First-principles data

With DFT-r2SCAN, we obtain for CsTi8Ta8C8P4Se8 (space group P-6m2) a volume of 18 Å^3/atom.